Computed values

r2SCAN gives a (110)-oriented Heusler Zr₂TiAl surface (7.2 Å thick film) a mean distance to the closest neighbouring atom of 2.913 Å, a geometric slab thickness excluding atomic radii of 4.825 Å and a shortest interatomic distance d_min of 2.865 Å.
HSE06 gives a (112̄0)-oriented Cd₂Zn₂S₃Se surface (R3m, No. 160) (6.0 Å thick film) a mean distance to the closest neighbouring atom of 2.382 Å, a geometric slab thickness excluding atomic radii of 4.428 Å and a shortest interatomic distance d_min of 2.263 Å.
PBEsol predicts that the (111) surface of TbTl3 (Pm-3m) (5.4 Å film) (remark: not the ground state) has a mean distance to the closest neighbouring atom of 3.120 Å, a geometric slab thickness excluding atomic radii of 2.936 Å and a shortest interatomic distance d_min of 3.114 Å.
r2SCAN predicts that a (100)-oriented Ca₃Ga₂Ge₂ surface (Immm, No. 71) (10.1 Å thick film) has a mean distance to the closest neighbouring atom of 2.760 Å, a geometric slab thickness excluding atomic radii of 8.479 Å and a shortest interatomic distance d_min of 2.398 Å.
r2SCAN predicts that a (100)-oriented tetragonal HfO₂ surface (3.6 Å thick film) (remark: doubtful: the cells may differ in a second way, such as a distortion that only some of them made, so their differences needn't come from the stated change) has a mean distance to the closest neighbouring atom of 1.977 Å, a geometric slab thickness excluding atomic radii of 1.870 Å and a shortest interatomic distance d_min of 1.977 Å.
HSE06+D3 predicts that a sheet of Hf2Pt2S3Se5 (Cm) (1 layer) has a mean distance to the closest neighbouring atom of 2.459 Å, a thickness t measured between outermost atomic centres of 3.192 Å, a cell length a of 7.302 Å and a unit-cell parameter b of 12.11 Å.
PBEsol gives a (001)-oriented KBr₃ surface (P1̄, No. 2) (14.0 Å thick film) a mean distance to the closest neighbouring atom of 2.729 Å, a geometric slab thickness excluding atomic radii of 12.73 Å and a shortest interatomic distance d_min of 2.522 Å.
r2SCAN gives a (112̄0)-oriented BaRhCu₂ surface (R3̄m, No. 166) (4.3 Å thick film) a mean distance to the closest neighbouring atom of 2.564 Å, a geometric slab thickness excluding atomic radii of 2.175 Å and a shortest interatomic distance d_min of 2.386 Å.